Computed values

According to PBE, Mo4Cu4NaK3N8 (I-4m2) has a density of 4.475 g/cm³, a mean distance to the nearest neighbour of 2.155 Å, a lattice constant a of 7.299 Å, a lattice constant c of 12.40 Å, a mean distance from K to its 6 nearest neighbours of 2.972 Å and a mean distance from Na to its 6 nearest neighbours of 2.785 Å.

According to PBEsol, PbSn3Se4 (Pm-3m) has a density of 6.849 g/cm³, a mean distance to the nearest neighbour of 2.987 Å, a lattice constant a of 5.974 Å, a mean distance from Pb to its 6 nearest neighbours of 2.987 Å and a mean distance from Sn to its 6 nearest neighbours of 2.987 Å.

According to PBEsol, VNbTiHfO8 (Cm) has a density of 5.609 g/cm³, a mean distance to the nearest neighbour of 1.963 Å, a lattice constant a of 10.57 Å, a lattice constant b of 3.879 Å, a lattice constant c of 7.737 Å and a β of the conventional cell of 111.6 °.

At the PBEsol level, Co8FeSe6S2 (I4/mmm) shows a density of 7.063 g/cm³, a mean distance to the nearest neighbour of 2.216 Å, a lattice constant a of 7.171 Å, a lattice constant c of 9.741 Å, a mean distance from S to its 4 nearest neighbours of 2.180 Å and a mean distance from Se to its 4 nearest neighbours of 2.264 Å.

According to PBEsol, Ca12N4As3P (Pm) has a density of 3.175 g/cm³, a mean distance to the nearest neighbour of 2.500 Å, a lattice constant a of 6.625 Å, a lattice constant b of 9.420 Å, a lattice constant c of 6.643 Å and a β of the conventional cell of 90.01 °.

At the r2SCAN level, sodium bismuthate (R-3c) shows a density of 7.051 g/cm³, a mean distance to the nearest neighbour of 2.137 Å, a lattice constant a of 5.718 Å, a lattice constant c of 13.97 Å and a mean distance from Na to its 3 nearest neighbours of 2.279 Å. In the lab, NaBiO3 (R-3) shows a density of 6.5 g/cm³ (given as relative density).

According to PBEsol, AlInO3 (C2/m) has a density of 5.324 g/cm³, a mean distance to the nearest neighbour of 1.843 Å, a lattice constant a of 12.84 Å, a lattice constant b of 3.172 Å, a lattice constant c of 5.926 Å and a β of the conventional cell of 101.2 °.

At the r2SCAN level, NaH3SeO5 (Cc) shows a density of 2.665 g/cm³, a mean distance to the nearest neighbour of 1.379 Å, a lattice constant a of 8.010 Å, a lattice constant b of 7.931 Å, a lattice constant c of 8.136 Å and a β of the conventional cell of 116.9 °.

According to PBE, SnGeO4 (P2) has a density of 4.362 g/cm³, a mean distance to the nearest neighbour of 1.825 Å, a lattice constant a of 6.087 Å, a lattice constant b of 5.291 Å, a lattice constant c of 9.056 Å and a β of the conventional cell of 91.41 °.

At the PBEsol level, CdMgO2 (P-4m2) shows a density of 5.051 g/cm³, a mean distance to the nearest neighbour of 2.037 Å, a mean distance from Cd to its 4 nearest neighbours of 2.181 Å and a mean distance from Mg to its 4 nearest neighbours of 1.989 Å.

According to LDA, InAlSc6Y2N10 (P1) has a density of 5.285 g/cm³, a mean distance to the nearest neighbour of 2.163 Å, a lattice constant a of 5.481 Å, a lattice constant b of 6.370 Å, a lattice constant c of 7.199 Å and a mean distance from In to its 6 nearest neighbours of 2.306 Å.

According to PBE, Al4Sc2GaInO12 (P-1) has a density of 4.432 g/cm³, a mean distance to the nearest neighbour of 1.844 Å, a lattice constant a of 5.087 Å, a lattice constant b of 5.095 Å, a lattice constant c of 8.305 Å and a mean distance from In to its 4 nearest neighbours of 2.153 Å.

At the PBE level, Ti3ZrHf2H6 (Pm) shows a density of 7.254 g/cm³, a mean distance to the nearest neighbour of 1.918 Å, a lattice constant a of 5.665 Å, a lattice constant b of 3.123 Å, a lattice constant c of 7.761 Å and a β of the conventional cell of 94.59 °.

At the PBEsol level, Ti6BGa2 (P-62m) shows a density of 5.418 g/cm³, a mean distance to the nearest neighbour of 2.509 Å, a lattice constant a of 6.936 Å, a lattice constant c of 3.218 Å and a mean distance from Ga to its 9 nearest neighbours of 2.693 Å.

According to PBE, Ga2PN (P-4m2) has a density of 4.794 g/cm³, a mean distance to the nearest neighbour of 2.128 Å, a mean distance from N to its 4 nearest neighbours of 2.068 Å and a mean distance from P to its 4 nearest neighbours of 2.307 Å.

According to r2SCAN, AlIn3N4 (P-43m) has a density of 6.284 g/cm³, a mean distance to the nearest neighbour of 2.008 Å, a lattice constant a of 4.834 Å, a mean distance from Al to its 4 nearest neighbours of 1.917 Å and a mean distance from In to its 4 nearest neighbours of 2.158 Å.